{"compound": "Br1 Cu1 Hg1 Se1", "space_group": "Pmma", "system": "interstitial hydrogen (H_{i}), at the chemical potential limit most favorable to the defect", "method": "r2SCAN+rVV10 with HSE06 band edges", "formation energy with Fermi level at valence band top (charge +1) [eV]": 0.94, "formation energy with Fermi level at valence band top (charge 0) [eV]": 1.38, "formation energy with Fermi level at valence band top (charge -1) [eV]": 2.64}
{"compound": "Zr4NiN2", "space_group": "Cmcm", "system": "(130) surface, ending in Ni over Zr", "method": "r2SCAN", "work function [eV]": 3.58}